DFT results

* substitutional In on an Hf site near the amorphous HfO2/amorphous In2O3 interface, 0.4 Å from interface 1 in a-HfO2, coordinated by 6 O: HSE06 hybrid DFT (remark: one site in one model; a metastable level; not converged with the cell's size; this method missed its lab check; includes rebonding) vertical level above valence band of amorphous In2O3 (charge 0 to -1) 2.80 eV, relaxation energy after the vertical transition (charge 0 to -1) 1.63 eV, vertical level above valence band of amorphous In2O3 (charge -1 to 0) 0.07 eV, relaxation energy after the vertical transition (charge -1 to 0) 1.10 eV, mass-weighted displacement ΔQ between the charge states (0/-1) 9.4 amu^½ Å